Simulation summary

crystal, space group, case, functional, remark, result
low quartz (silica), -, "As_Si defect, spin state with total moment 0 μB for defect charge +1 and 1 μB for defect charge 0", HISS, one charge is never the lowest (negative U); such values missed their lab check, full width at half maximum of the emission band at 0 K for hole capture at charge 0 0.75 eV
m-hafnium oxide, -, "C_O defect, O site with Hf coordination number 3 and average bond distance 2.08 Å, supercell moment 1 μB for charge +3, 0 μB for charge +2", r2SCAN, it has rearranged away from the named sites; one charge is never the lowest (negative U); the spin is unsure; the host also self-traps holes; such values missed their lab check, full width at half maximum of the emission band at 0 K for hole capture at charge +2 0.55 eV
beta-silicon nitride, "P6_3/m, No. 176", "Ti_i defect, total magnetic moment 2 μB for q = 0 and 1 μB for q = -1, metastable configuration at q = -1", DD-r2SCAN, one charge is never the lowest (negative U); such values missed their lab check, full width at half maximum of the emission band at 0 K for hole capture at charge -1 0.50 eV
silicon (Si), -, "C_i-As_Si, total magnetic moment 0 μB for q = +1 and 1 μB for q = 0, metastable configuration at q = 0", HSE06, such values missed their lab check, emission bandwidth at 0 K for electron capture by a center of charge +1 0.04 eV; full width at half maximum of the emission band at 0 K for hole capture at charge 0 0.15 eV
gallium nitride (GaN), -, "Co_i defect, spin state with total moment 3 μB for defect charge +2 and 2 μB for defect charge +1", DD-r2SCAN, such values missed their lab check, emission bandwidth at 0 K for electron capture by a center of charge +2 0.43 eV; full width at half maximum of the emission band at 0 K for hole capture at charge +1 0.43 eV
α-alumina, -, "Rh_Al defect, spin state with total moment 1 μB for defect charge -3 and 0 μB for defect charge -4", HSE06, one charge is never the lowest (negative U); an unsure charge correction; such values missed their lab check, full width at half maximum of the emission band at 0 K for hole capture at charge -4 0.61 eV
HZO (HfZrO4), "Pc, No. 7", "W_Hf defect, spin state with total moment 1 μB for defect charge +1 and 2 μB for defect charge 0", DD-r2SCAN, the host also self-traps holes; such values missed their lab check, full width at half maximum of the emission band at 0 K for hole capture at charge 0 0.55 eV
4H-SiC, P63mc, "Nb on Si's site, on the quasi-cubic site of Si, net spin 1 μB at charge 0 and 2 μB at charge -1", r2SCAN, such values missed their lab check, full width at half maximum of the emission band at 0 K for hole capture at charge -1 0.33 eV
β-gallium oxide, "C2/m, No. 12", "Te_O defect, O site with Ga coordination number 3 and average bond distance 1.91 Å, supercell moment 1 μB for charge +1, 0 μB for charge 0", HISS, one charge is never the lowest (negative U); such values missed their lab check, emission bandwidth at 0 K for electron capture by a center of charge +1 0.48 eV